First-principles data

* short-circuited TiN(111)/Pca2_1-Hf0.5Zr0.5O2(001)/TiN(111) heterostructure with each electrode terminated by its Ti plane, 8 cation planes thick, ordered alloy, rock-salt TiN strained to fit the film, abrupt single-domain model, polarization counted from cubic fluorite, with Ta in place of the metal of the electrode's first plane at its top interface, polarized toward the top interface, at the interface that the polarization points toward: r2SCAN+rVV10 (remark: not checked against measurements) interlayer spacing between the last cation layer of the film and the first electrode layer 2.59 Å, first-layer buckling of the electrode 0.41 Å, total Bader charge in the interface-side half of the electrode slab 2.03 e/nm², average Bader charge of the film's outermost O atoms -1.33 e, maximum vertical offset Δz of the film's O from its outermost cations (positive toward the electrode) 1.40 Å